DFT results

PET-OMat-S (machine-learned potential) predicts that tetragonal W-Fe-Ni compound WFe₂Ni (P4/mmm) (remark: without LO-TO splitting) has a highest zone-center phonon frequency of 270 cm-1.
HISS predicts that monoclinic bismuth gallium oxide (BiGaO₃) (Cm) (at 12 GPa) (remark: doubtful: the cell may not be fully relaxed) has a calculated smallest direct gap of 4.288 eV.
r²SCAN+SOC gives monoclinic Au-Sn-In compound AuSnIn₂ (Pm) (remark: doubtful: it includes the strain energy of another functional's geometry) a formation energy of -0.08 eV/atom.
HISS gives cubic Zr-Ti-Mo-Cu compound ZrTiMoCu (F-43m) a density of states within about 0.2 eV of the Fermi level of 0.620 states/eV per atom and a mean Fermi velocity of 4.159 10⁵ m/s.